compound; symmetry; system; functional; remark; largest atomic spin magnetic moment [μB]
Mn2CoAl; F-43m; -; r2SCAN+rVV10; doubtful: the run may have ended in a false, metastable or unconverged electronic or spin state; 3.656
CuSiO3; Pmma; -; LDA+U; not the ground state; 0.694
tetragonal NdZnAsO; P4/nmm; (100) slab, 4.0 Å thick layer; r2SCAN; -; 2.713
AgMnSe2; R3m; (11-20) surface, 7.3 Å film; PBEsol; not the ground state; 3.728
Mg3NiO4; Pm-3m; Fe substituting for Ni, 1 in 8; r2SCAN+rVV10; -; 3.469
monoclinic Cr9LiSi17; C2; -; r2SCAN+rVV10; -; 0.703
tetragonal Ti2Ta2Co; I4/mmm; -; HSE06; -; 1.626
orthorhombic Cs2Rh2NiS4; Fmmm; (110) slab, 5.1 Å thick layer; HSE06; -; 0.957
monoclinic Ba2SrCaS4; P2/m; phosphorus dopant on a sulfur site (next to 3 Ba, 1 Ca and 2 Sr), 1 in every 16 substituted; BEEF-vdW; doubtful: differences from other cells or methods may come from unequal k-meshes, smearings or other settings; 0.316
triclinic Al5B20CN24; P1; -; MS-PBEl; -; 0.300
SrLaAsSe; R3m; P substituting for Se, 1 in 7; r2SCAN0; -; 0.089
monoclinic MgGeNb2O8; Cm; titanium dopant on a niobium site (site 2 of 2), 1 in every 8 substituted; r2SCAN+D3(BJ)-ATM; -; 0.107
monoclinic FeMn2S4; Cm; -; HSE06; -; 4.043
hexagonal BaFe2H6; P6/mmm; (10-11) slab, 6.2 Å thick layer; HISS; -; 2.994
tetragonal Hf3ZrO8; I-42m; niobium dopant on a hafnium site (site 2 of 2), 1 in every 12 substituted; PBEsol; doubtful: differences from other cells or methods may come from unequal k-meshes, smearings or other settings; 0.524
tetragonal GdDyV2O8; I-4m2; -; PBE0; -; 6.878